DFT results

When the (100) surface of AgIBr2 (C2/m) (14.7 Å film) is calculated with rMGGAC, the E_vac − E_CBM is 4.88 eV.

We ran vdW-DF2 on a (100)-oriented surface of tetragonal K2CdGeO4 (I-4) (slab thickness = 5.9 Å) and found that its E_vac − E_CBM is 2.80 eV.

When a slab model of the (001) surface of Ir2O2F3 (ca. 11 Å thick, in the ordered crystal's own setting, outermost F sites occupied by Cl) is calculated with HSE06 (remark: doubtful), the E_vac − E_CBM is 6.32 eV.

We ran HSE06 on a two-dimensional crystal of In4S5Br (far configuration) (remark: doubtful) and found that its E_vac − E_CBM is 4.30 eV.

When a (100)-oriented surface of orthorhombic ordered Sn0.25Si0.75 (Pmmn) (film thickness: 6.0 Å, termination: H) is calculated with PBEsol, the E_vac − E_CBM is 3.38 eV.

We ran r2SCAN on the (100) surface of Ba2HfS2Se2 (I4/mmm) (4.9 Å film) and found that its E_vac − E_CBM is 2.75 eV.

We ran N12 on a two-dimensional crystal of ordered Zr0.5Ti0.5I2 and found that its E_vac − E_CBM is 3.53 eV.

We ran r2SCAN on the (11-20) surface of RaCd2P2 (P-3m1) (4.4 Å film) and found that its E_vac − E_CBM is 2.63 eV.

When a slab model of the (100) surface of InAlO3 (with a thickness of about 10 Å, orientation given in the ordered crystal's own axes) is calculated with HISS, the E_vac − E_CBM is 4.18 eV.

We ran HSE06 on the (001) surface of K2HgCl4 (C2/m) (20.6 Å film) and found that its E_vac − E_CBM is 2.76 eV.

We ran r2SCAN on the (010) surface of Ag2CdSiS3Se (Cm) (7.8 Å film) and found that its E_vac − E_CBM is 4.30 eV.

When a (110)-oriented surface of vacancy-ordered double perovskite Cs2ZrCl6 (slab thickness = 14.6 Å) is calculated with PBEsol, the E_vac − E_CBM is 3.61 eV.

We ran MS0 on a (110)-oriented surface of tetragonal Fr4HfTe4 (I-42m) (slab thickness = 10.9 Å) and found that its E_vac − E_CBM is 1.64 eV.

We ran HISS on a two-dimensional crystal of Mo2S2SeTe (remark: doubtful) and found that its E_vac − E_CBM is 3.57 eV.

When the (100) surface of Cs2CdGeTe4 (I-42m) (4.5 Å film) is calculated with HSE06, the E_vac − E_CBM is 3.24 eV.

When a (010)-oriented surface of orthorhombic MgCdHgS3 (Imm2) (slab thickness = 6.2 Å) is calculated with r2SCAN+rVV10+SOC, the E_vac − E_CBM is 4.04 eV.

We ran r2SCAN on the (010) surface of Ge6TeSe5 (Cm) (17.8 Å film) and found that its E_vac − E_CBM is 4.20 eV.

When a (100)-oriented surface of tetragonal BeCN2 (I-4m2) (slab thickness = 11.8 Å) is calculated with PBEsol, the E_vac − E_CBM is 2.38 eV.

When the (100) surface of KBa2BiO5 (Immm) (8.6 Å film) is calculated with vdW-DF2, the E_vac − E_CBM is 2.55 eV.

We ran HSE06 on a (010)-oriented surface of monoclinic MgCd2O3 (Cc) (slab thickness = 5.2 Å) and found that its E_vac − E_CBM is 3.66 eV.

When a (11-20)-oriented surface of rhombohedral Ca2NBr (R-3m) (slab thickness = 3.7 Å) is calculated with LDA, the E_vac − E_CBM is 2.20 eV.

We ran PBEsol+U+D3 on a (11-20)-oriented surface of rhombohedral Sr2CuO2Br (R-3m) (slab thickness = 8.0 Å) and found that its E_vac − E_CBM is 1.13 eV.

When a (100)-oriented surface of tetragonal GaAl2AsSb2 (I-4m2) (slab thickness = 8.5 Å) is calculated with PBEsol, the E_vac − E_CBM is 4.18 eV.

When a neutral Te vacancy in a sheet of AlGeTe3 (calculated in a cell of 40 atoms) is calculated with LDA, the E_vac − E_CBM is 4.45 eV.

We ran PBEsol on a (001)-oriented surface of tetragonal PbSnSe2 (P4/nmm) (slab thickness = 12.1 Å) and found that its E_vac − E_CBM is 3.48 eV.

When a (101)-oriented surface of tetragonal AuAlS2 (P42/m) (slab thickness = 12.5 Å) is calculated with WC, the E_vac − E_CBM is 3.34 eV.

When a (100)-oriented surface of tetragonal Sr2TiO3F2 (P4/nmm) (slab thickness = 5.6 Å) is calculated with r2SCAN+D3(BJ), the E_vac − E_CBM is 2.27 eV.

When a (110)-oriented surface of triclinic La3AuS6 (P-1) (slab thickness = 14.2 Å) is calculated with HSE06 (remark: doubtful: the cells may differ in a second way, such as a distortion that only some of them made, so their differences needn't come from the stated change), the E_vac − E_CBM is 4.50 eV.

When a (010)-oriented surface of orthorhombic Al3PAs2 (Imm2) (slab thickness = 6.0 Å) is calculated with LDA, the E_vac − E_CBM is 5.24 eV.

When a (11-20)-oriented surface of rhombohedral GaAl4N2As3 (R3m) (slab thickness = 7.3 Å) is calculated with HSE06 (remark: doubtful: the cells may differ in a second way, such as a distortion that only some of them made, so their differences needn't come from the stated change), the E_vac − E_CBM is 3.38 eV.

When a (0001)-oriented surface of rhombohedral NiGeO3 (R-3) (slab thickness = 18.2 Å) is calculated with HSE06, the E_vac − E_CBM is 2.16 eV.

When a (010)-oriented surface of monoclinic La2ZnPtO6 (P21/c) (slab thickness = 11.4 Å) is calculated with PBEsol, the E_vac − E_CBM is 4.70 eV.